Calculated properties

CaYPt2 [P4/mmm], neutral Pt vacancy, 32-atom cell
functional: r²SCAN+SOC
density of states within about 0.4 eV of the Fermi level: 0.433 states/eV per atom